Simulation summary

Q: What does DFT (PBEsol) give for CaMgAuIn [#12] (remark: without LO-TO splitting)?
A: The highest zone-center phonon frequency is 253 cm⁻¹.

Q: What does DFT (PBEsol) give for Mo2CSi [#187] (remark: without LO-TO splitting)?
A: The highest zone-center phonon frequency is 608 cm⁻¹.

Q: What does MEAM (force field) give for Pd13Ni2 [P-1] (remark: without LO-TO splitting)?
A: The highest zone-center phonon frequency is 203 cm⁻¹.

Q: What does PET-MAD-S 1.6 (machine-learned potential) give for BaTeSe [#44] (remark: without LO-TO splitting)?
A: The highest zone-center phonon frequency is 160 cm⁻¹.

Task: estimate the PET-OMat-S (machine-learned potential) result for Pt2Pd2Sn [#12] (remark: without LO-TO splitting).
Answer: highest zone-center phonon frequency 178 cm⁻¹

Q: What does PET-OMAD-S (machine-learned potential) give for CaAg2TeSe4 [#74] (remark: without LO-TO splitting)?
A: The highest zone-center phonon frequency is 218 cm⁻¹.

Task: estimate the DFT (PBEsol) result for In5N3P2 [#160] (remark: without LO-TO splitting).
Answer: highest zone-center phonon frequency 534 cm⁻¹

Task: estimate the MACE-MPA-0 (machine-learned potential) result for LaIrSb [#189] (remark: without LO-TO splitting).
Answer: highest zone-center phonon frequency 159 cm⁻¹

Task: estimate the MACE-MPA-0 (machine-learned potential) result for LaRhAl2 [Cmcm] (remark: without LO-TO splitting).
Answer: highest zone-center phonon frequency 302 cm⁻¹

Task: estimate the DFT (PBEsol) result for barium hafnium sulfide [#63] (remark: without LO-TO splitting).
Answer: highest zone-center phonon frequency 326 cm⁻¹

Task: estimate the PET-OMat-S (machine-learned potential) result for TiWCu [#129] (remark: without LO-TO splitting).
Answer: highest zone-center phonon frequency 280 cm⁻¹

Q: What does EAM (force field) give for Co2PtNiCu4 [#156] (remark: without LO-TO splitting)?
A: The highest zone-center phonon frequency is 288 cm⁻¹.